Calculations on MoO2F (Cmcm) with r2SCAN+rVV10 yield a volumetric mass density of 4.86 g/cm^3, an E<sub>hull</sub> (compound itself excluded from the hull) of 109 meV atom⁻¹ and a cohesive energy per atom of 5.41 eV/atom.
Calculations on Al<sub>2</sub>Fe<sub>3</sub>Li<sub>5</sub>O<sub>10</sub> (Pm, No. 6) with r2SCAN+U yield a volumetric mass density of 3.28 g/cm^3 and an E<sub>hull</sub> (compound itself excluded from the hull) of 34 meV atom⁻¹.
With r2SCAN meta-GGA, we obtain for Be<sub>2</sub>SrTeO<sub>6</sub> (R-3, No. 148) a volumetric mass density of 4.58 g/cm^3 and a cohesive energy per atom of 5.19 eV/atom.
Calculations on GeAs<sub>2</sub>S<sub>5</sub> (P2<sub>1</sub>, No. 4) with r2SCAN+D4 yield a volumetric mass density of 2.77 g/cm^3 and an E<sub>hull</sub> (compound itself excluded from the hull) of 41 meV atom⁻¹.
With r2SCAN meta-GGA, we obtain for PrFe3CoSi4 (I4/mmm) a volumetric mass density of 6.72 g/cm^3, an E<sub>hull</sub> (compound itself excluded from the hull) of 35 meV atom⁻¹ and a DOS at E<sub>F</sub> of 0.48 per eV per atom.
With r2SCAN+rVV10, we obtain for NbSBr (I-4m2, No. 119) a volumetric mass density of 5.06 g/cm^3, an E<sub>hull</sub> (compound itself excluded from the hull) of 29 meV atom⁻¹ and a cohesive energy per atom of 5.02 eV/atom.
With r2SCAN meta-GGA, we obtain for MgCaSr<sub>2</sub>Si<sub>2</sub> (Pccm, No. 49) a volumetric mass density of 2.87 g/cm^3, an E<sub>hull</sub> (compound itself excluded from the hull) of 49 meV atom⁻¹ and a cohesive energy per atom of 3.25 eV/atom.
With r2SCAN+U, we obtain for MnHg<sub>2</sub>F<sub>6</sub> (I4/m, No. 87) a volumetric mass density of 4.96 g/cm^3 and an E<sub>hull</sub> (compound itself excluded from the hull) of 157 meV atom⁻¹.
With r2SCAN+rVV10, we obtain for RbCr2OSe2 (P4/mmm) a volumetric mass density of 5.03 g/cm^3, an E<sub>hull</sub> (compound itself excluded from the hull) of 21 meV atom⁻¹, a cohesive energy per atom of 4.17 eV/atom and a DOS at E<sub>F</sub> of 0.31 per eV per atom.
Calculations on FeCsO<sub>2</sub> (Cc, No. 9) with r2SCAN+U yield a volumetric mass density of 4.95 g/cm^3.
With r2SCAN+U, we obtain for FeMnY<sub>2</sub>O<sub>6</sub> (P2<sub>1</sub>/c, No. 14) a volumetric mass density of 5.65 g/cm^3 and an E<sub>hull</sub> (compound itself excluded from the hull) of 17 meV atom⁻¹.
Calculations on Y<sub>2</sub>GeIBr (P3m1, No. 156) with r2SCAN+rVV10 yield a volumetric mass density of 4.95 g/cm^3, an E<sub>hull</sub> (compound itself excluded from the hull) of 3 meV atom⁻¹ and a cohesive energy per atom of 4.71 eV/atom.
In experiments on SbF3 (Ama2), the cohesive energy is 3.66 eV per atom (heats of formation). In experiments on SbF3 (orthorhombic, Ama2), the density is 4.38 g/cm³ (298 K). Calculations on SbF<sub>3</sub> (R3m, No. 160) with r2SCAN+rVV10 yield a volumetric mass density of 4.69 g/cm^3 and a cohesive energy per atom of 3.87 eV/atom.
With r2SCAN+rVV10, we obtain for Ba2CuWO6 (I4/mmm) a volumetric mass density of 7.72 g/cm^3, an E<sub>hull</sub> (compound itself excluded from the hull) of -1 meV atom⁻¹ and a cohesive energy per atom of 5.98 eV/atom.
Experimentally, Cu2GeS3 (Cc) has a density of 4.36 g/cm³. With DFT (PBE), we obtain for monoclinic Cu<sub>2</sub>GeS<sub>3</sub> a volumetric mass density of 4.34 g/cm^3, an E<sub>hull</sub> (compound itself excluded from the hull) of 9 meV atom⁻¹ and a cohesive energy per atom of 3.65 eV/atom.
Calculations on AlZn<sub>2</sub>LiS<sub>4</sub> (P-42m, No. 111) with r2SCAN meta-GGA yield a volumetric mass density of 3.13 g/cm^3 and a cohesive energy per atom of 3.70 eV/atom.